Simulation summary

DFT-PBEsol predicts that a (0001) slab of Fe2Co3 (around 8 Å thick, {111} surface in the parent cubic setting, substitutional Pd on the outermost Co sites) has an average nearest-neighbor distance of 2.371 Å, a vertical height h between the lowest and highest atoms of 7.462 Å and a minimum distance d_min from a substitution site to any atom in the rest of the slab of 2.470 Å.
DFT-PBEsol predicts that a (101) slab of Fe6Co2N (~8 Å thick, indexed on the ordered crystal's axes, outermost Co replaced by Ni) has a density of states within about 0.2 eV of the Fermi energy of 1.093 states/eV per atom, a spin polarization near the Fermi level of -45.32 % and a largest on-site spin moment of 2.360 Bohr magnetons.
MACE-MPA-0 (machine-learned potential) predicts that the (11-20) surface plane of trigonal BaRu2O6 (space group P-31m) (slab thickness = 7.9 Å) has a surface energy per unit area of 0.57 J m⁻².
mBEEF predicts that the (110) surface plane of monoclinic K2SnBr4 (space group C2/m) (slab thickness = 8.1 Å) (remark: doubtful: it includes the strain energy of another functional's geometry) has a surface energy per unit area of 0.11 J m⁻².
DFT-PBEsol gives the (001) surface plane of tetragonal RuAl2 (space group I4/mmm) (slab thickness = 16.8 Å) a WF of 3.07 eV.
PET-MAD-S 1.6 (machine-learned potential) predicts that Sc2AlN3 (space group P21/m) has a bulk modulus B0 of 210 GPa.
evGW@r2SCAN gives orthorhombic AgGaTeSe (space group I212121) a calculated band-gap energy of 0.67 eV.
vdW-DF3-opt1 gives the (100) surface plane of monoclinic In6Ga2Bi (space group C2/m) (slab thickness = 9.6 Å) a WF of 4.09 eV.